Computed values

Task: estimate the GFN1-xTB (tight binding) result for monoclinic SnGeCSi5 (space group Cm).
Answer: density of states within about 0.4 eV of the Fermi level 0.169 states/eV per atom and highest zone-centre vibration of the computed cell 633.5 cm⁻¹

Task: estimate the r²SCAN+D3(BJ) result for rhombohedral InSb3Te6 (space group R3m).
Answer: density of states within about 0.4 eV of the Fermi level 0.121 states/eV per atom

Q: What does GFN1-xTB (tight binding) give for As substituting for Si (site 6 of 6) in CSi3 (space group P3m1) (1 in 24) (remark: doubtful)?
A: The density of states within about 0.4 eV of the Fermi level is 0.165 states/eV per atom.

Q: What does r²SCAN+rVV10 give for an antimony substitutional on selenium (SbSe) (site 1 of 6) in monoclinic PdTaNbSe6 (space group Cm) (1/30 substitution)?
A: The density of states within about 0.4 eV of the Fermi level is 0.238 states/eV per atom.